Simulation summary

We ran DFT-PBEsol on ZrSi2CGe2 (space group No. 44) (under biaxial strain of -3% in the (100) plane) (remark: without LO-TO splitting) and found that its highest Γ-point phonon frequency is 780 cm⁻¹.
When Ba2NF (space group No. 166) is calculated with DFT-HSE06, the calculated E_g (direct) is 1.928 eV.
We ran r²SCAN+D3(BJ)+SOC on Ti3VC2Sn2 (space group No. 156) and found that its DOS near E_F (about ±0.2 eV) is 0.541 states/eV per atom.
We ran PET-MAD-S 1.6 (machine-learned potential) on CaPbSe2 (space group No. 166) (remark: without LO-TO splitting) and found that its highest Γ-point phonon frequency is 201 cm⁻¹.